Calculated properties

Calculations on AuCo2Fe2Ti (Imm2) with r²SCAN (remark: doubtful; without LO-TO splitting) yield a highest Γ-point phonon frequency of 332 1/cm. Calculations on MnNi5 (Cmmm) with GGA-PBEsol yield an atomic volume of 10.6 Å3/atom. Calculations on CuMo4Pt3 (Amm2) with r2SCAN+SOC yield a formation enthalpy of -0.19 eV/atom. With MN12-SX, we obtain for FHOZn (Pnma) (+1.5% shear strain between [100] and [010]) a computed direct gap Eg,dir of 4.583 eV. Calculations on Y6Zn3HgIn2 (I4mm) with PET-OMat-S (machine-learned potential) yield a transverse elastic wave velocity in the polycrystal of 2.083 km/s and a θD from elastic constants of 237.7 K. With GGA-PBEsol, we obtain for Au2MgSiS4 (Pmn21) a G_Hill of 15.61 GPa, a Young's modulus (Voigt–Reuss–Hill average) of 41.32 GPa, a Poisson's ratio (Voigt–Reuss–Hill average) of 0.323, a longitudinal sound velocity vl (polycrystalline) of 3.230 km/s and a transverse elastic wave velocity in the polycrystal of 1.651 km/s. Calculations on N2TeZr2 (P6_3/mmc) (at 15 GPa) with r2SCAN-L yield an average DOS within approximately ±0.2 eV of the Fermi level of 0.061 states/eV per atom. With r²SCAN, we obtain for silver cyanide (P6mm) a computed direct gap Eg,dir of 3.233 eV.